Computed values

Compound & System & Theory & Remark & Result \\
\hline
one Zn atom on suspended single-layer 1H-MoS2 with two vertically aligned S vacancies, one per face & - & rev-vdW-DF2 on r²SCAN+rVV10 geometries & the same calculation in r2SCAN+rVV10 missed its lab check & E_ads at the most favorable site, referenced to the isolated atom, positive for binding 0.09 eV; energy at the top of the pass-through barrier, relative to the atom far from the sheet 2.68 eV; energy at the most stable site relative to an adatom on the pristine sheet 0.06 eV; energy of the penetration transition state referenced to the adatom on the pristine sheet 2.83 eV \\
PF3/PtSi(011), Si-terminated, axes b < a < c & - & rev-vdW-DF2 & this method missed its lab check & Ead (negative = bound) -0.45 eV; energy of formation from HF(g), PH3(g) and H2(g) -1.85 eV \\
[VOF4(H2O)]⁻ anion in water & distorted octahedral, S = 0 & B3LYP-D4/C-PCM with no outer waters & - & highest harmonic vibrational frequency 3841 cm⁻¹ \\
SiO2 (amorphous, dried, strained and exposed Si, free OH: 1.4/nm²) & N atom (bonded to 2 H and N, and to Si of the surface) of intact adsorbed N2H4, surface coverage 0.69 nm⁻² & r²SCAN on r²SCAN+rVV10 geometries & one small patch, and a learned potential made the glass; the surface is metastable, as it has a lower form & net Bader charge of the nitrogen atom in the ground state -1.00 e; final-state Bader charge of N, including the core-hole charge -1.10 e; adsorbate's uptake of Bader electrons in response to core ionisation (overstates the charge transfer) 0.15 \\
rutile-phase TiO2 doped substitutionally with 1 N in place of O and interstitially with 1 H per 16 formula units & most stable of the configurations tested, unstressed, monoclinic Cm, axes as in ideal rutile with a ≤ b & PBEsol on r²SCAN+rVV10 geometries & this method missed its lab check; the rutile cell can't hold a distortion that may lower it & ε∞,aa 7.34; relative permittivity at optical frequencies for E ∥ b 7.41; ε∞ along c 8.77 \\
amorphous Si3N4 with 4.3 NH2 and 4.3 NH per nm² & reaction N-H* + MoO2Cl2 → N-MoO2Cl* + HCl at a full inhibitor layer of CF3COOH (bound by CF3COOH + NH2* → C2O2F3* + NH3; 3.4 per nm²), 1.16 nm² cell & HSE06-D3(BJ)//r²SCAN+rVV10 & not checked against measurements; its edge-sharing tetrahedra may be unusually reactive; one patch of a glass that a learned potential made; the slab has a lower form & saddle-point energy relative to the isolated reactants 0.59 eV; activation energy from the adsorbed state 1.42 eV; final-state energy with products adsorbed, relative to reactants at infinite separation 0.27 eV; overall reaction energy, separated reactants to separated products 0.02 eV \\
[Ta(C4H5NO4)(OH)3] in water & distorted octahedral, singlet, ligand bound by 1 amine N and 2 carboxyl O; ligand, in any protonation state: iminodiacetate & B3LYP-D4/C-PCM with no outer waters & - & length of the O–H bond to the most positive H atom 0.968 Å; vibrational zero-point energy 365.8 kJ mol⁻¹; coordination number of tantalum 6 \\
Ge & substitutional oxygen, 1×10²⁰ cm⁻³ defects in the -2 charge state, O displaced on relaxation into an interstitial–vacancy-like pair, without phonon–carrier scattering & HSE06 (partly with r²SCAN force constants) + T-matrix and Boltzmann transport & the same calculation in r2SCAN missed its lab check on dopants that give free carriers; rough, as its electronic state depends on the k-points; rough, as an atom is too loosely held to be harmonic; rough, as it relaxed to another structure than r2SCAN's; that move may be an artifact of one k-point & average inverse phonon lifetime due to defects at 0.5 THz 0.24 ns⁻¹; average inverse phonon lifetime due to defects at 1 THz 5.5 ns⁻¹; average inverse phonon lifetime due to defects at 1.5 THz 150 ns⁻¹; average inverse phonon lifetime due to defects at 2 THz 120 ns⁻¹; average inverse phonon lifetime due to defects at 3 THz 100 ns⁻¹; average inverse phonon lifetime due to defects at 4 THz 92 ns⁻¹ \\